Computed values

## tetragonal ScGaP$_{2}$O$_{8}$ [No. 81]
SevenNet-l3i5 (machine-learned potential) results
remark: doubtful: the cell and its end members may not have kept one structure
energy of mixing from ScPO4 and GaPO4 in the I-4 structure: 12.85 meV/atom